Calculated properties

gaseous ZrCp2Cl, name: chlorobis(cyclopentadienyl)zirconium | G0W0@ωB97X-D3(BJ)//ωB97X-D3(BJ) (remark: not checked against measurements) | binding energy of occupied level 7 counted down from the HOMO, degenerate levels counted once: 11.3 eV | binding energy of occupied level 8 counted down from the HOMO, degenerate levels counted once: 13.1 eV | binding energy of occupied level 9 counted down from the HOMO, degenerate levels counted once: 13.3 eV | binding energy of occupied level 10 counted down from the HOMO, degenerate levels counted once: 13.8 eV | binding energy of occupied level 11 counted down from the HOMO, degenerate levels counted once: 14.0 eV | binding energy of occupied level 12 counted down from the HOMO, degenerate levels counted once: 17.7 eV
the reaction Ti(cyclo[CCHCHCHCH])(Cp)* → Ti(Cp)* + cyclo[CCHCHCHCH]* on Si/Ti-terminated C54-TiSi2(131) (axes a < b < c) | optB88-vdW//rev-vdW-DF2 (remark: this method puts whole depositions too far uphill; an adsorbate's ring lies on the surface, and has nearly left its metal) | reaction energy at infinite separation of the adsorbed species: -0.04 eV
amorphous GeSe network, reaction Ge-Ge + H2S → Ge-SH + H-Ge of one molecule with one Ge-Ge bond, at one 2.6 Å bond picked as typical, with the attacked Ge bonded to 3 Se and 1 Ge, and the leaving Ge to 2 Se and 1 Ge at angles of 94° and 103° to the bond | r2SCAN+rVV10 (remark: a learned potential made the glass; other bonds change too) | ZPE correction to the energy of the reactant complex (relative to the isolated molecule and pristine glass): 0.06 eV
Si monovacancy near the interface between Al$_{2}$O$_{3}$ and Si(001), 3.0 Å into the Si from interface 2, the lower (001) face of Si against Al2O3, at a site bonded to 4 Si | HSE06 (remark: one site in one model; this method missed its lab check) | Fermi-contact term A$_{iso}$ for Si-29, atom of highest spin density, q = -3: -490.8 MHz
reaction Ru(C6H6)(chd)(g) + 8 H2(g) → Ru(s) + C6H6(g) + 6 CH4(g), chd: 1,3-cyclohexadiene | optB88-vdW//rev-vdW-DF2 (remark: this method missed its lab check, putting depositions too far uphill) | electronic energy of reaction: -7.45 eV | free energy change of the reaction at 200 °C, 1 bar of each gas: -5.63 eV | free energy change of the reaction at 300 °C, 1 bar of each gas: -5.49 eV | free energy change of the reaction at 400 °C, 1 bar of each gas: -5.32 eV
amorphous GaZnO_x (Ga/Zn = 1/1), O atom (bonded to 4 Zn at 1.94 to 1.99 Å), defect-free, quenched sample 7 | r²SCAN (remark: such values missed their lab check; a learned potential made the glass) | ¹⁷O QCC (C_Q): 0.66 MHz | quadrupolar asymmetry parameter η$_{Q}$: 0.79
wurtzite GaN, sulfur substituting for nitrogen neighboring a gallium vacancy defect, charge -1, spin 1/2, about C1 symmetry, nucleus: Ga with 3 N at 1.92 to 1.94 Å and 1 S at 2.27 Å, 5.27 Å from the atom with the most spin | HSE06 (remark: the isotropic part lacks core polarization) | ⁶⁹Ga A-tensor eigenvalue of least magnitude: 8.84 MHz | intermediate-magnitude principal value of the ⁶⁹Ga hyperfine tensor: 8.93 MHz | largest-magnitude principal value of the ⁶⁹Ga hyperfine tensor: 16.9 MHz
non-crystalline ZrO$_{2}$ layer over a non-crystalline Al$_{2}$O$_{3}$ underlayer, O atom (bonded to 2 Al at 1.74 Å and 1 Zr at 2.50 Å; 1.7 Å from the defect's centre; 1.8 Å into the amorphous Al2O3 from the interface) at an O vacancy (charge +2; 3.0 Å into the amorphous Al2O3 from the interface) in a stack | HSE06 (remark: one small model of the interface; includes a wider rearrangement of the stack) | IAO partial charge on O in the ground state: -0.92 e